Compound & Space group & System & Method & Remark & E_f [eV atom⁻¹] & experiment \\
\hline
HfZrO4 & P21/m & - & DFT-PBE & doubtful: it includes the strain energy of another functional's geometry & -3.48 & - \\
Fe1 Nb1 O6 Pb2 & #123 & - & DFT-PBEsol & - & -1.78 & - \\
Ge1 Se3 Sr1 & #155 & - & MACE-MPA-0 (machine-learned potential) & - & -0.68 & - \\
Ca1 O6 Pb1 Zr2 & #99 & - & DFT-PBEsol & - & -2.93 & - \\
Mg2 S4 Se1 Zn3 & #160 & - & optB86b-vdW & - & -1.09 & - \\
Al3 Ga1 O6 & #148 & R-3 chemical order, 50% hetero-pairs & DFT-PBEsol & - & -2.84 & - \\
Co6 Ta1 Ti1 & #123 & - & DFT (LDA) & doubtful: it includes the strain energy of another functional's geometry & -0.29 & - \\
As1 Mn2 P1 & #31 & - & DFT-PBEsol & - & -0.51 & - \\
Al6 As6 Ga1 P1 & #8 & - & PET-MAD-S 1.6 (machine-learned potential) & - & -0.61 & - \\
F3 Li1 Mn1 & #148 & - & DFT-PBE & not the ground state & -2.57 & - \\
CaSrTi2O6 & P4/mmm & - & DFT-PBE & - & -3.12 & - \\
BaTlVO4 & Pnma & - & PBE+U & - & -2.54 & - \\
Hf1 Li2 O6 Te1 & #146 & - & DFT (LDA) & doubtful: it includes the strain energy of another functional's geometry & -2.49 & - \\
Li1 Nb1 O3 & #167 & - & DFT-PBEsol & - & -2.30 & Li1 Nb1 O3 (hexagonal, R3c): formation enthalpy -1365.2 kJ/mol (298 K) \\
Ba2 Sb2 Zn1 & #72 & - & DFT-PBEsol & - & -0.89 & - \\
Au1 Ir1 Mn6 & #187 & - & DFT-PBE & - & 0.00 & - \\
Ge1 O4 Zr1 & #119 & - & DFT (LDA) & - & -2.84 & - \\
Nb1 S1 Se1 & #164 & - & optB88-vdW & - & -1.07 & - \\
Hf2 O7 S1 Si2 & #8 & - & DFT-PBE & - & -2.79 & - \\
Zr3AlC2 MAX phase & #194 & - & DFT-PBE & - & -0.81 & - \\
LiTi3S6 & P-3m1 & - & DFT (LDA) & doubtful: it includes the strain energy of another functional's geometry & -1.53 & - \\
Bi1 Cl2 Cu1 Se1 & #63 & - & rev-vdW-DF2 & - & -0.67 & - \\
Al1 Ga3 In4 N7 Sb1 & #6 & - & DFT (LDA) & doubtful: it includes the strain energy of another functional's geometry & -0.36 & - \\
In1 N4 Sc1 Y2 & #12 & - & PET-MAD-S 1.6 (machine-learned potential) & - & -1.53 & - \\